Q: What does LAK with a full core hole on r²SCAN geometries give for an O atom (neighbours In at 2.05 Å (which has 5 O), In at 2.06 Å (5 O), In at 2.16 Å (6 O); 2.6 Å from the defect) at an O vacancy (charge +2; the missing O was bonded to 4 In; nearest metals In at 2.3 Å, In at 2.4 Å, In at 2.5 Å, In at 2.8 Å and In at 3.0 Å) in amorphous In-Ga oxide (In:Ga = 2:1) (1 eV broadening, energy scale calibrated to ZnO's measured peak) (remark: not checked against measurements; a learned potential made the glass)?
A: The O K-edge σ_abs at peak 1 of 4 is 0.88 Mb, the O K-edge absorption cross section at the 2nd of 4 peaks is 0.54 Mb, the maximum cross-section of the 3rd of 4 peaks in the O K-edge absorption spectrum is 0.57 Mb and the cross section at the 4th of 4 maxima in the O K-edge XANES is 0.41 Mb.

Task: estimate the DD-PBE0 on HSE06 geometries result for Co incorporated on the Ti sublattice (Co_Ti) in antiferrodistortive strontium titanium trioxide (charge 0, spin 1/2, about C1 symmetry, nucleus: Co with 6 O at 1.82 to 1.95 Å, part of the defect and with the most spin) (remark: transition-metal guests' couplings missed their lab check; some of the distortion may be the host's own; the orbital term is left out, and may be large).
Answer: one-third of the trace of the ⁵⁹Co hyperfine tensor -116 MHz and axial hyperfine interaction constant b for Co-59 (A∥ = a + 2b) -171 MHz

Q: What does PBEsol on rescaled r²SCAN geometries give for a freestanding 2.9-nm-thick (10-11)-oriented thin film of titanium in P6_3/mmc (26 atomic layers, both surfaces Ti-terminated and cleaved 0.37 Å above the next layer, T = 300 K, transport along [1-210]) (remark: not checked against measurements; functionals differ widely on its moments)?
A: The ballistic conductance per unit width G/W is 21.9 G₀/nm, the area-normalized ballistic conductance is 0.594 ×10¹⁵ S/m², the (G_bal/A)/(G_bal/A)_bulk is 0.910, the conductivity relative to bulk at the same constant relaxation time is 0.663 and the relative contribution of the majority spin channel to the total ballistic conductance is 50 %.

Q: What does HSE06 ΔSCF on r²SCAN geometries give for a Ga atom (with a share of the trapped electrons; neighbours O at 1.94, 1.94 and 1.96 Å; nearest metal Zn at 2.41 Å; 3.87 Å from the defect) at interstitial H (charge -1; as a hydroxyl; nearest metals Zn at 2.4 Å, Ga at 2.5 Å, Ga at 2.6 Å, Zn at 2.6 Å and Ga at 2.9 Å) in amorphous Ga-Zn mixed oxide with a molar Ga-to-Zn ratio of 1:1 (remark: not checked against measurements; a learned potential made the glass; metals trap two of the electrons; without the cell's charged background, about 0.2 eV higher per unit of positive charge)?
A: The XPS chemical shift ΔE_b of the Ga 2p level relative to its mean in the defect-free film is -0.38 eV.